First-principles data

r2SCAN+D3(BJ) run on ordered Hf₀.₂₅Zr₀.₇₅O₂ (I4̄2m), Y_{Zr} (site 1 of 2), 1 of 12 replaced finished: M_tot per cell = 1 Bohr magnetons, maximum local spin moment = 0.060 Bohr magnetons
PBE0@PBE run on 2H-tin disulfide finished: calculated energy gap = 2.57 eV [experimental value: band gap = 2.1 eV (berndtite)]